Computed values

compound & symmetry & functional & remark & formation energy [eV per atom] \\
\hline
RuNi$_{3}$Co$_{2}$ & #156 & DFT-r2SCAN & doubtful: it includes the strain energy of another functional's geometry & 0.11 \\
Ga$_{4}$B$_{3}$Sb$_{7}$ & #146 & DFT-r2SCAN & - & 0.10 \\
Au$_{2}$TlInS$_{4}$ & #17 & DFT (LDA) & doubtful: it includes the strain energy of another functional's geometry & -0.22 \\
V5Mn3 & P4/mmm & DFT-PBEsol & - & -0.28 \\